{"compound": "HfMoSe8W2", "space_group": "P1, triclinic", "method": "r2SCAN+D3(BJ)", "formation energy [eV per atom]": -0.75}
{"compound": "L12 Au3Cu", "system": "(111) surface, 4.6 Å film", "method": "MACE-MPA-0 (machine-learned potential)", "surface energy σ [J/m2]": 0.72}
{"compound": "LiCdO2", "space_group": "R-3m", "system": "(11-20) surface, 6.4 Å film", "method": "DFT (PBEsol)", "electronic density of states near the Fermi level (within about 0.2 eV) [states/eV per atom]": 0.795}
{"compound": "In6S2SeTe3", "system": "2D slab", "method": "MACE-MPA-0+D3(BJ) (machine-learned potential)", "ΔE_mix vs. isostructural 2D In2TeSe and 2D In2TeS [meV per atom]": 1.154}
{"compound": "Bi3Se4", "space_group": "R-3m, rhombohedral", "system": "2D slab, 1 layer", "method": "PBE+D3(BJ)", "cleavage energy [J/m2]": 0.40}
{"compound": "C4MoZr3", "space_group": "R-3m, rhombohedral", "system": "neutral antisite Mo on the Zr sublattice (site 1 of 2), 32-atom cell, from the pure elements", "method": "r2SCAN meta-GGA", "energy of formation [eV]": 2.12}
{"compound": "InAlPAs", "space_group": "P3m1", "system": "Zn substituting for Al (site 1 of 3), 1 in 9", "method": "PBE+D3", "remark": "doubtful: it includes the strain energy of another functional's geometry", "substitution energy [eV]": 0.97}
{"compound": "Al3GaSb4", "space_group": "P-43m", "method": "PET-OMat-S (machine-learned potential)", "S-wave velocity of the polycrystalline material [km s⁻¹]": 2.572, "ΘD (elastic) [K]": 273.0}